{"compound": "substitutional P on Si site 1 (1 Ge and 3 Si neighbors) in layer 3 of the a-Ti0.62(Si,Ge)0.38/Si0.5Ge0.5 interface (sample 2)", "method": "HSE06 + SOC", "segregation energy from the bulk [eV]": -0.89, "shift of the electron barrier [eV]": -0.515}
{"compound": "B substituting for Ge in the amorphous layer at the Ti0.50(Si,Ge)0.50/Si0.5Ge0.5 interface (site 3, coordinated by 4 Ti and 3 Si, wide sample 3)", "method": "HSE06 (VASP, unrelaxed)", "segregation energy from the bulk [eV]": -1.15, "shift of the electron barrier [eV]": 0.045}
{"compound": "B for Si in plane 1 (site 1, with 4 Si as neighbours) at a contact of amorphous Ti0.50Si0.50 on Si, wide sample 4", "method": "HSE06 + SOC", "segregation energy from the bulk [eV]": -1.04, "shift of the electron barrier [eV]": 0.046}